Computed values

[r²SCAN molecular dynamics] monoclinic ZrO2(-111), initially bare, with O replaced by 2 Br at 6.8 per nm², recoil ejection of ZrBr3 from the surface, ZrBr3 given 2.348 eV along the outward surface normal as one unit, bound by 3 Zr-Br bonds, Zr 2.12 Å beneath the top atom, 1.33 nm² cell, T = 0 K, one MD run, leaving fragment counted as the kicked atoms and any ligands that stayed on them, without those that detached (remark: may be off, as the trajectory didn't conserve energy well): normal-component kinetic energy of the leaving fragment at 44.04 fs = 2.05 eV, normal-component kinetic energy of the leaving fragment at 95.04 fs = 1.57 eV, normal-component kinetic energy of the leaving fragment at 149.04 fs = 1.14 eV, normal-component kinetic energy of the leaving fragment at 218.04 fs = 0.76 eV, normal-component kinetic energy of the leaving fragment at 305.03 fs = 0.40 eV, normal-component kinetic energy of the leaving fragment at 416.03 fs = 0.34 eV
[r²SCAN molecular dynamics] rearranged form of amorphous HfO2 with F, then modified (O replaced by 2 F: 1.7 per nm²), recoil ejection of HfF from the surface, kick along the outward normal to the group HfF as a whole, which has 5 Hf-O and 2 Hf-F bonds to the surface and whose Hf lies 3.35 Å below the highest atom, 1.19 nm² cell at 0 K, one trajectory after a recoil of 18.64 eV, the departing fragment being the kicked atoms with any ligands that hung on them, less any that have broken away (remark: may be off, as the trajectory didn't conserve energy well; a learned potential made the glass): normal-component kinetic energy of the leaving fragment at 13.77 fs = 16.45 eV, normal-component kinetic energy of the leaving fragment at 25.37 fs = 13.54 eV, normal-component kinetic energy of the leaving fragment at 39.99 fs = 10.32 eV, normal-component kinetic energy of the leaving fragment at 57.12 fs = 8.04 eV, normal-component kinetic energy of the leaving fragment at 76.79 fs = 7.29 eV, normal-component kinetic energy of the leaving fragment at 96.63 fs = 5.05 eV
[r²SCAN molecular dynamics] Si(100)-(2×1), with one Cl on each dimer atom, recoil ejection of SiCl from the surface, kick 50° from the outward normal at a random open azimuth to the group SiCl as a whole, which has 3 Si-Si bonds to the surface and whose Si lies 1.94 Å below the highest atom, 1.18 nm² cell at 0 K, one trajectory after a recoil of 8.587 eV, the departing fragment being the kicked atoms with any ligands that hung on them, less any that have broken away (remark: may be off, as the trajectory didn't conserve energy well): normal-component kinetic energy of the leaving fragment at 17.38 fs = 2.55 eV, normal-component kinetic energy of the leaving fragment at 38.41 fs = 0.98 eV, normal-component kinetic energy of the leaving fragment at 80.35 fs = 0.27 eV, normal-component kinetic energy of the leaving fragment at 148.12 fs = 0.07 eV, normal-component kinetic energy of the leaving fragment at 271.34 fs = 0.23 eV, normal-component kinetic energy of the leaving fragment at 501.87 fs = 0.10 eV
[r²SCAN molecular dynamics] fluorinated bixbyite In2O3(111) with 3.4 bridging F per nm², recoil ejection of InF from the surface, 12.94 eV recoil along the outward surface normal applied to InF as a unit, bridging ligands included, 3 In-O, 2 In-F and 2 F-In surface bonds, In 1.50 Å beneath the topmost atom, 1.78 nm² supercell, T = 0 K, single MD trajectory, fragment taken as the kicked atoms with any ligands carried along, less any that detached: normal-component kinetic energy of the leaving fragment at 139.3 fs = 1.22 eV, normal-component kinetic energy of the leaving fragment at 178.28 fs = 1.13 eV, normal-component kinetic energy of the leaving fragment at 226.28 fs = 0.59 eV, normal-component kinetic energy of the leaving fragment at 289.28 fs = 0.37 eV